Calculated properties

| crystal | space group | case | theory | result |
|---|---|---|---|---|
| CuAl2SeTe3 | P1, #1 | - | r2SCAN meta-GGA | elastic Debye temperature 174.7 K |
| SrLuCo4Ge4 | Cmmm, #65 | - | DFT (PBEsol) | density of states within about 0.4 eV of the Fermi level 0.656 states/eV per atom; shear modulus (Hill average) 70.43 GPa; Young's modulus (Hill average) 177.2 GPa; highest zone-centre vibration of the computed cell 303.9 cm⁻¹; energy of mixing from LuCo2Ge2 and SrCo2Ge2 in the I4/mmm structure 27.14 meV/atom; Poisson's ratio (Hill average) 0.258 |
| NaCuF6 | R-3m | at 1.5 GPa | AM05 | lowest optical phonon at the zone centre (negative if imaginary) -47.23 cm⁻¹ |
| Si7C | Amm2, #38 | +1.12% shear strain between [100] and [001] | HSE06 hybrid DFT | lowest optical phonon at the zone centre (negative if imaginary) 97.81 cm⁻¹ |